r2SCAN+rVV10 run on a 3-atom Cu cluster on α-cristobalite SiO2(101) with 4.9 Si-H per nm², lowest heaped or upright form finished: d_min(Cu-Cu) in the cluster = 2.26 Å, d_min(O_surf) = 2.03 Å, total Bader charge of the cluster = 0.05 e, net spin magnetisation of the cluster by Hirshfeld partitioning = 0.8 μ_B, E_adh (vs. isolated cluster at its as-adsorbed geometry, positive if bound) = 1.06 eV